First-principles data

Within PBEsol, TiSi3O8 [Cmmm] is found to have a cell parameter a of 6.026 Å, a b lattice parameter of 6.122 Å and a c of 5.519 Å.

Within PET-OMAD-S (machine-learned potential), Ga2NP [#160] is found to have a mean atomic volume of 15.5 Å³ per atom.

A (0001)-oriented film of GeO2 (film thickness ~10 Å) was studied in LDA, where its electron affinity χ equals 4.97 eV.

Within r²SCAN, a neutral P vacancy (site 1 of 2) in Ga4NP3 [P-4m2] (32-atom cell) is found to have an average outward movement of the atoms coordinating the defect site of -0.111 Å and a largest host-atom relaxation distance of 0.112 Å.

A (001) film of Co3Pd2 (about 8 Å thick ({210} on the underlying cubic axes)) was studied in WC, where its DOS within ~0.2 eV of EF equals 1.156 states/eV per atom, its spin polarization near the Fermi level equals -72.18 % and its maximum atom-resolved spin moment equals 1.939 μB.

A neutral N vacancy in delta′-NbN [P63/mmc] (36-atom cell, N-rich) was studied in PET-MAD-S 1.6 (machine-learned potential), where its formation energy E_f equals 1.92 eV.

The neutral Si self-interstitial (Si_i) in ZnSiN2 [#156] ((0001) biaxial strain ε = -0.75% (indexed on the ordered crystal's axes), 36 atoms per cell, elemental reference states) was studied in LDA (remark: doubtful: it includes the strain energy of another functional's geometry), where its formation energy E_f equals 3.50 eV.

A (110)-oriented film of ZnS (~10 Å thick, outermost S replaced by Te) was studied in HSEsol, where its electron affinity χ equals 3.16 eV.